| Formula | System | Theory | Remark | Result |
|---|---|---|---|---|
| glassy La2O3 | reaction La-O + CH3OH → La-OCH3 + H-O of one molecule with one La-O bond, attack at the La of one LaO7 unit, on a typical 2.48 Å bond whose leaving O is shared by 4 La at 93°, 98° and 103° to it | r²SCAN+rVV10 | a learned potential made the glass; other bonds change too; the molecule falls apart with no barrier; the attacked bond doesn't fully break | zero-point contribution to the energy of reaction (referenced to the isolated molecule and pristine glass) 0.11 eV |
| clean a-HfO2 | etch step *HfBr + HBr(g) → *HfBr-Br + H (on 1 O) (HBr splitting its H-Br bond; once the site has reacted with 1 HBr), 1.19 nm² supercell | r²SCAN+rVV10 | one patch of a glass that a learned potential made; the product is barely a minimum | zero-point vibrational energy correction to the reaction energy, separated reactants to product 0.09 eV |
| amorphous SiO2 containing 1.4 free OH per nm² | ligand transfer O* + TaF5 → O-TaF4* + F*, which hands F to a top Si atom (originally bonded to 4 O), 1.45 nm² supercell | r²SCAN+rVV10 | one patch of a glass that a learned potential made; other bonds change too; the site is in a strained three-membered ring; the surface is metastable, as it has a lower form | zero-point vibrational energy correction to the reaction energy, separated reactants to product 0.03 eV |
| otherwise uncovered germanium (001) surface with 2×1 periodicity | reaction Al(CH3)2* → AlCH3* + CH3* (decomposition of an adsorbed fragment; the group's CH3 moves to a surface Ge atom that is three or more bonds from its site, and its Al atom bonds to a surface Ge atom that is two bonds from its site) at the two atoms of one dimer (Ge-Al(CH3)2 and Ge-CH3), 2.56 nm² supercell | r²SCAN+rVV10 | a state with two lone dangling bonds may have a lower, spin-polarized form | zero-point vibrational energy (ZPVE) correction to the reaction energy 0.04 eV |
| clean rutile-type GeO2(110) | etch step (*O)GeCl4 → the surface without it + GeCl4(g) (GeCl4 leaving; once the site has reacted with 4 HCl), cell area 1.07 nm² | r²SCAN+rVV10 | sensitive to the slab's thickness | zero-point contribution to the reaction energy, to separated products -0.02 eV |
| 5-coordinated surface site of GaF3 (01-12) | ligand transfer F* + AlCl(CH3)2 → Cl* + AlF(CH3)2, which hands Cl to a top Ga atom (originally bonded to 5 F; already with 1 Cl in place of as many F), 2.01 nm² supercell | r²SCAN+rVV10 | other bonds change too; the ligand ends on another atom | reaction ZPE change, ΔZPE_rxn (separated products minus separated reactants) 0.00 eV |
| Co(0001) with 10.7 F/nm² on the terrace | etch step *CoF + *F → CoF2(g) (the Co is an adatom, and takes F from the terrace), 0.84 nm² supercell | r²SCAN+rVV10 | the open-shell product is less sure | zero-point contribution to ΔE_rxn to the separated products -0.01 eV |
| Si(110):H (1 H per top Si) | etch step (*Si)(*SiH)2SiH + Br2(g) → (*SiH)2SiHBr + *SiBr (Br2 breaking the Si-Si back bond), cell area 1.25 nm² | r²SCAN+rVV10 | - | change in zero-point energy from the separated reactants to the product 0.04 eV |